crystal; space group; system; functional; remark; result
TiTaN2; I41/amd; Sb migration by the interstitial mechanism, an ordered alloy; r²SCAN; -; "Bader charge of Sb in the lowest-energy configuration -0.92 e; local magnetic moment on Sb in the most stable configuration 0 μB; relaxation volume Ω_rel of the lowest-energy state 34.8 Å3; nearest antimony-titanium separation in the lowest-energy state 2.45 Å; nearest antimony-tantalum separation in the lowest-energy state 2.53 Å; nearest antimony-nitrogen separation in the lowest-energy state 2.74 Å"
an extra Sb atom in amorphous Hf41Si11N48; -; relaxed from the largest voids, mean over sites; r²SCAN; a learned potential made the glass; "Bader charge of Sb at the transition state of the easiest hop -0.81 e; volume of the Bader basin of Sb at the easiest hop's saddle 32.3 Å3; atomic magnetic moment of Sb at the saddle of the minimum-barrier hop 0 μB; nearest-neighbour distance of Sb at the saddle point of the lowest-barrier hop 2.51 Å"